{"formula": "clean GaN(0001)-2×2 with Ga adatoms, strained by −3.0% in its plane", "case": "neutral Al atom on Ga's site, 0.99 nm² cell", "xc": "rev-vdW-DF2//r²SCAN+rVV10", "remark": "r2SCAN+rVV10 missed its lab check", "segregation energy from the fifth atomic layer to an adatom's place (negative if favourable) [eV]": 2.38, "segregation energy from the fifth atomic layer to the top atomic layer (a site that bears an adatom) (negative if favourable) [eV]": 0.64, "segregation energy from the fifth atomic layer to the top atomic layer (a threefold site) (negative if favourable) [eV]": 0.38, "ΔE_seg from the 5th to the 3rd atomic layer (negative favours segregation) [eV]": -0.07}
{"formula": "a-Si3N4 with 4.3 NH2/nm² and 4.3 NH/nm²", "case": "reaction [C5H7O2]* + Hf(NMe2)4 → NMe2* + [C5H7O2]Hf(NMe2)3 (Hf(NMe2)4 = tetrakis(dimethylamido)hafnium) at a full inhibitor layer of acetylacetone (enol) (bound by Hacac + NH2* → C5H7O2* + NH3; 3.4 per nm²), 1.16 nm² cell, gas at 10 Pa", "xc": "transition-state theory on r²SCAN+rVV10", "remark": "not checked against measurements; from a constrained structure, not a true saddle; its edge-sharing tetrahedra may be unusually reactive; one patch of a glass that a learned potential made; other bonds change too; the final products' energy is unknown; the slab has a lower form; with estimated vibrations", "base-10 logarithm of the per-site net rate in s⁻¹ at 150 °C, assuming no competing reactions": -61.3, "base-10 logarithm of the per-site net rate in s⁻¹ at 250 °C, assuming no competing reactions": -50.9, "base-10 logarithm of the per-site net rate in s⁻¹ at 350 °C, assuming no competing reactions": -43.8}
{"formula": "trimethyl(pyrrolidino)silane adsorbed on hydroxylated monoclinic ZrO2(-111), with 4.5 bridging OH per nm²", "case": "coverage 0.75 per nm², intact", "xc": "r²SCAN+rVV10", "remark": "not checked against measurements", "adsorption energy, defined as E(adsorbate/surface) − E(surface) − E(free adsorbate) [eV]": -1.03}
{"formula": "amorphous InGaZnO4", "case": "Zn atom (bonded to 4 O; 3.23 Å from the defect) at interstitial H (charge -1; as H on metal; nearest metals Ga at 1.7 Å, Zn at 1.7 Å, Zn at 2.8 Å, Ga at 3.1 Å and Zn at 3.2 Å)", "xc": "r²SCAN", "remark": "not checked against measurements; a learned potential made the glass; usually not the lowest form at this charge; without the cell's charged background, about 0.2 eV higher per unit of positive charge; with the core hole its sign may differ", "initial-state Zn 1s binding energy relative to the average for zinc in the defect-free film [eV]": 0.20, "initial-state Zn 1s core-level binding energy shift relative to the same atom in the defect-free structure [eV]": -0.16}
{"formula": "gaseous GeClI3", "case": "name: chlorotriiodogermane", "xc": "ωB97M-V//ωB97X-D3(BJ)", "vertical ionization energy [eV]": 9.71}
{"formula": "α-cristobalite SiO2(101) with 4.9 Si-CH3 per nm²", "case": "etch step (*O)3Si(CH3) + H2O(g) → (*O)2Si(CH3)(OH) + *OH (H2O breaking the Si-O back bond), 1.63 nm² cell", "xc": "HSE06-D3(BJ)//r²SCAN+rVV10 with a ωB97M-V cluster correction", "remark": "r2SCAN+rVV10 missed its lab check on barriers; a lower path may exist", "E_act (adsorbed reactants → TS) [eV]": 1.86, "E(TS) − E(separated reactants) [eV]": 1.53, "activation energy of the reverse reaction [eV]": 0.43, "overall reaction barrier, taken as the greatest climb from any state to one after it [eV]": 1.86}
{"formula": "the gas-phase ion-pair formation e⁻ + GeH2(OMe2) → GeH2⁻ + Me2O⁺ + e⁻", "xc": "r²SCAN-D4//ωB97X-D3(BJ)", "remark": "not checked against measurements", "thermochemical threshold at 0 K [eV]": 8.94}
{"formula": "gas-phase dissociation MoCp2H⁻ → MoCpH⁻ + Cp", "xc": "ωB97M-V//ωB97X-D3(BJ)", "remark": "not checked against measurements", "energy of dissociation at 0 K [eV]": 4.67}
{"formula": "polar orthorhombic (Pca21) Hf0.5Zr0.5O2 with S on 6.25% of the anion sites", "case": "stress-free, one quasi-random Hf16Zr16O60S4 cell", "xc": "r²SCAN+rVV10", "effective coordination of S atoms": 3.9, "mean bond length of sulfur atoms [Å]": 2.553}
{"formula": "gas-phase ion-pair formation e⁻ + TiF4(OMe2) → TiF4⁻ + Me2O⁺ + e⁻", "xc": "r²SCAN-D4//ωB97X-D3(BJ)", "remark": "not checked against measurements", "thermochemical threshold at 0 K [eV]": 8.96}
{"formula": "amorphous In-Ga-Zn-O (In:Ga:Zn = 3:1:2)", "case": "In atom (neighbours O at 2.04, 2.05, 2.10, 2.21 and 2.30 Å; nearest metal In at 3.06 Å; 2.0 Å from the defect) at an O vacancy (charge +2; the missing O was bonded to 4 In; nearest metals In at 2.0 Å, In at 2.3 Å, In at 2.4 Å, In at 2.4 Å and Ga at 3.3 Å)", "xc": "r²SCAN", "remark": "not checked against measurements; a learned potential made the glass; includes a lasting rearrangement of the glass; without the cell's charged background, about 0.2 eV higher per unit of positive charge; with the core hole its sign may differ", "initial-state In 1s binding energy relative to the average for indium in the defect-free film [eV]": 0.40, "initial-state In 1s core-level binding energy shift relative to the same atom in the defect-free structure [eV]": 0.61}
{"formula": "H-terminated Si(001)-(2×1) under −1.5% biaxial strain", "case": "neutral Sn atom on Si's site, 2.29 nm² cell", "xc": "r²SCAN+rVV10", "change in the cell's outward dipole (with Sn in the top atomic layer, from the slab with Sn in the ninth atomic layer) [e Å]": 0.01, "change in the cell's outward dipole (with Sn in the second atomic layer, from the slab with Sn in the ninth atomic layer) [e Å]": 0.02, "change in the cell's outward dipole (with Sn in the third atomic layer (between the dimer rows), from the slab with Sn in the ninth atomic layer) [e Å]": 0.02, "change in the cell's outward dipole (with Sn in the third atomic layer (under a dimer row), from the slab with Sn in the ninth atomic layer) [e Å]": -0.02, "change in the cell's outward dipole (with Sn in the fourth atomic layer (between the dimer rows), from the slab with Sn in the ninth atomic layer) [e Å]": 0.01, "change in the cell's outward dipole (with Sn in the fourth atomic layer (under a dimer row), from the slab with Sn in the ninth atomic layer) [e Å]": -0.01}
{"formula": "gas-phase reaction between SiHCl3 and CF3 yielding SiCl3 and CHF3 by abstraction", "xc": "transition-state theory with Eckart tunneling on ωB97M-V//ωB97X-D3(BJ)", "log10 of the bimolecular rate constant in cm³/(molecule·s) at 100 °C (high-pressure limit)": -16.1, "log10 of the bimolecular rate constant in cm³/(molecule·s) at 200 °C (high-pressure limit)": -15.6, "log10 of the bimolecular rate constant in cm³/(molecule·s) at 300 °C (high-pressure limit)": -15.3, "log10 of the bimolecular rate constant in cm³/(molecule·s) at 400 °C (high-pressure limit)": -15.0}
{"formula": "2×1-reconstructed (100) face of germanium with each row consisting of identically oriented OH–Ge–Ge–H dimers", "case": "band of the O-H stretch of hydrogen-bonded OH bonded to Ge (one mode per cell) at the reacting site after the step O-H* + Hf(NMe2)4 → O-Hf(NMe2)3* + HNMe2, 1.3 nm² cell", "xc": "r²SCAN+rVV10", "remark": "the product may have lower forms", "harmonic frequency ω [cm^-1]": 3128, "harmonic vibrational frequency upon H-to-D isotopic substitution [cm^-1]": 2286}
{"formula": "a free-standing (210) film of 11 cation layers cut from rock salt (Fm-3m) MgO", "case": "bare", "xc": "r²SCAN on r²SCAN+rVV10 geometries", "remark": "not checked against measurements", "specific surface energy (mean of both faces) [J/m^2]": 1.87, "energy relative to the bulk rock salt (Fm-3m) phase [meV per cation]": 415.6, "unsigned vacuum potential jump ΔV_vac between opposite faces [eV]": 0.00}
{"formula": "a Ge dangling bond (backed by three Si) near the interface of SiO2 on relaxed Si0.75Ge0.25(001)", "case": "0.5 Å into the Si0.75Ge0.25 from interface 2, total charge 0, reaction: Ge• + H2 → Ge-H + H", "xc": "LC-ωPBE", "remark": "one path at one site in one model; the end is hardly a minimum; the same calculation in HSE06 missed its lab check", "activation energy of the reverse reaction [eV]": 0.04, "reaction energy ΔEr (EFS − EIS) [eV]": 1.25}